Computed values

Within r2SCAN on a learned potential's paths, La migration by the vacancy mechanism in LaPdAs in P63/mmc (path: the easiest that leads in all three directions) is found to have a migration energy for three-dimensional diffusion of 3.43 eV.
Within r2SCAN+U, the (1-11) face of CaLaFeSbO6 in P1 (top layer a half-occupied layer of O, then O, from the bulk band edges) is found to have an IP of 4.32 eV.
An O dopant on a F site in Ag2HfF6 in P-62m (Wyckoff position 3f (0.23, 0, 0)) was studied in r2SCAN with HSE06 band edges (remark: further charges may be stable), where its acceptor level (0/-1) above E_v equals 2.21 eV and its acceptor level (0/-1) below E_c equals 2.36 eV.
Within HSE, Ti on Hf's site next to interstitial H in HfZrO4 in Pc (an ordered alloy) (remark: the host may rearrange around Ti_Hf(+2)) is found to have an E_bind for Fermi level at the host's own trapped hole's level (positive means attraction) of 0.06 eV.
Within r2SCAN+U, the (101) face of Mn3Nb(PO4)4 in P1 (top layer O, then O and O, from the bulk band edges) is found to have an electron affinity (EA) of 6.41 eV.
The (20-1) face of Cu2ZnGeTeS3 in Cm (top layer Ge, then 2 S, from the bulk band edges) was studied in HSE, where its electron affinity (EA) equals 4.47 eV.
Within r2SCAN+rVV10 with HSE06 band edges, Te vacancy in Nb3TeI7 in P3m1 is found to have a donor level (+1/0) above E_v of 0.36 eV, a donor level (+1/0) below E_c of 0.81 eV, an acceptor level (0/-1) above E_v of 1.07 eV and an acceptor level (0/-1) below E_c of 0.09 eV.
The (100) surface of GdTl in P4/mmm (ending in half a plane of Gd over Tl) was studied in r²SCAN, where its μ_loc (topmost Gd atoms) equals 7.55 Bohr magnetons.
An isolated Ag solute atom in NaLuPd6O8 in Pm-3 was studied in r²SCAN (remark: it replaces Lu), where its enthalpy of dissolution per solute atom at saturation equals 0.36 eV and its volume difference relative to the pure host equals -4.7 Å³ per solute atom.
Within r2SCAN+rVV10, the (112) face of Ba3InSe4Cl in I4/mcm (top layer a half-occupied layer of In2Cl2, then Se) is found to have a direction-averaged surface stress (tensile positive) of 0.3 N/m.
The complex formed by an Al dopant on a Hf site and a Ti dopant on a Hf site in baddeleyite-type HfO2 was studied in HSE (remark: shallow levels aren't counted), where its lowest stable net charge equals -3 e.
Within r²SCAN, the (021) surface of Co6Al5Si in Cmmm (ending in Al over Co and Al and, on the other side, ending in Co over Al and Co) is found to have an averaged surface energy E_surf of 2.56 J m-2 and an isotropic part of the mean tensile surface stress of 2.2 N/m.